Computed values

1. Fe on Mo's site beside O on S's site in free-standing monolayer 2H-MoS2: hybrid DFT (HSE06) (remark: such sites, shapes and spins missed their lab check) nearest-neighbour Fe–O distance in charge state +1 2.21 Å, Bader (QTAIM) charge of the Fe atom, q = +1 1.07 e, nearest-neighbour O–Mo distance in charge state +1 1.99 Å, Bader (QTAIM) charge of the O atom, q = +1 -1.08 e, nearest-neighbour Fe–O distance in charge state 0 2.10 Å, Bader (QTAIM) charge of the Fe atom, q = 0 1.23 e